Computed values

ZnMg2Te (Fm-3m, #225)
functional: r²SCAN+rVV10
total solar absorptance of a smooth, flat surface: 25 %
Q_LSP (−ε′/ε″) at 633 nm: 0.96
spectral reflectance at 633 nm: 77 %
T_vis (daylight, 10 nm thick film): 18 %
reflectivity difference ΔR between polarisations at λ = 633 nm: 0 points